[transition-state theory on RPBE//r2SCAN+rVV10] H-terminated Si(110) except at the reaction site, reaction H2O(g) → OH* + H* (dissociative adsorption) at two bonded surface atoms (bare Si and bare Si), surface cell area 1.25 nm² (remark: r2SCAN+rVV10 missed its lab check on barriers): log10 of the rate of crossing the barrier in s⁻¹ (from the gas at 1 Torr, per free site, 400 °C) = 1.4, log10 of the rate of crossing the barrier in s⁻¹ (from the gas at 1 Torr, per free site, 600 °C) = 1.6, log10 of the rate of crossing the barrier in s⁻¹ (from the gas at 1 Torr, per free site, 800 °C) = 1.8, log10 of the rate of crossing the barrier in s⁻¹ (from the gas at 1 Torr, per free site, 1000 °C) = 1.9, log10 of the rate constant of crossing the barrier in s⁻¹ (from the adsorbed state, 400 °C) = 9.8, log10 of the rate constant of crossing the barrier in s⁻¹ (from the adsorbed state, 600 °C) = 10.5
[transition-state theory on r2SCAN+rVV10] α-cristobalite SiO₂(101) with 4.9 single Si-OH groups per nm², etch step (*O)3SiF + HCl(g) → (*O)2SiClF + *OH (HCl breaking the Si-O back bond), surface unit cell of 1.63 nm² (remark: this method missed its lab check on barriers): log10 of the rate of crossing the barrier in s⁻¹ (from the gas at 1 Torr, per free site, 25 °C) = -17.5, log10 of the rate of crossing the barrier in s⁻¹ (from the gas at 1 Torr, per free site, 250 °C) = -9.0, log10 of the rate of crossing the barrier in s⁻¹ (from the gas at 1 Torr, per free site, 600 °C) = -4.5, log10 of the rate constant of crossing the barrier in s⁻¹ (from the adsorbed state, 25 °C) = -15.2, log10 of the rate constant of crossing the barrier in s⁻¹ (from the adsorbed state, 250 °C) = -3.6, log10 of the rate constant of crossing the barrier in s⁻¹ (from the adsorbed state, 600 °C) = 2.6